Calculated properties

## Ga5 In3 S2 Se6 (P3m1, #156), +2% equibiaxial strain in (0001)
rev-vdW-DF2 results
remark: doubtful: the gap is so narrow that the bands may be inverted
electron effective mass: 0.07 m0

## Ag4 Cd1 Ga1 La2 (R-3m, #166)
LDA results
cell volume per atom: 21.1 Å³/atom